DFT results

ordered LiBa₀.₅Ca₀.₅P (11-20) surface in P-3m1, 11.0 Å slab by DFT (LDA) -> EA 2.59 eV
Li2HOCl in P4mm, sheet, 1 layer by r2SCAN+D3(BJ) (remark: doubtful) -> EA 4.51 eV
ordered ZrS₁.₅Se₀.₅ in C2/m, 2D form, thickness 1 layer by rVV10 -> EA 5.32 eV
ordered Hf₀.₂₅Zr₀.₂₅Ti₀.₅Se₂ in C2/m, 2D form, 2-layer stack by HSE06+D3(BJ) (remark: doubtful: this k-mesh is coarse for a metal) -> EA 5.24 eV
BaBi₂O₄ in R-3m, 2D form, thickness 1 layer by TASK -> EA 0.34 eV
MgTl₂Cl₄ (001) surface in C2/m, 15.1 Å slab by DFT-PBEsol -> EA 2.74 eV
ThNAt in P4/nmm, 2D form, thickness 1 layer by r2SCAN+D3(BJ) -> EA 2.79 eV
ordered W₀.₄Mo₀.₆Se₂ in Cm, 2D form, 2-layer stack by DFT (LDA) (remark: doubtful) -> EA 4.08 eV
ordered In₀.₅Ga₀.₅S in Cm, 2D form, 2-layer stack by r2SCAN+D3(BJ) (remark: doubtful) -> EA 3.54 eV
Fr₅AuBr₄ (100) surface in I4/mmm, 10.3 Å slab by DFT-PBEsol -> EA 1.83 eV
MnPt2Se6, sheet by r2SCAN+rVV10 -> EA 4.92 eV
WMo₂SSe₅ in Cm, 2D form, thickness 1 layer by TASK (remark: doubtful) -> EA 3.70 eV
AgCuS in Pnma, (100) surface, 15.9 Å film by BLYP+D3 -> EA 2.62 eV
Y2V2O7 in C2/m, (110) surface, 5.3 Å film by HISS -> EA 2.60 eV
BiInSb₂Se₆ in Cm, 2D form, thickness 1 layer by r2SCAN+D4 (remark: doubtful) -> EA 4.61 eV
TeSe5 in C2, (100) surface, 5.3 Å film by rev-vdW-DF2 -> EA 5.52 eV